DFT results

optB88-vdW gives an orthorhombic As1 Nb2 P1(010) slab (Imm2) (3.4 Å film) (remark: doubtful: the gap is so narrow that the bands may be crossed or inverted) a calculated energy gap of 0.08 eV.

MACE-MPA-0 (machine-learned potential) predicts that an orthorhombic FeTe2(010) slab (12.3 Å film) has a specific surface energy of 0.54 J m⁻².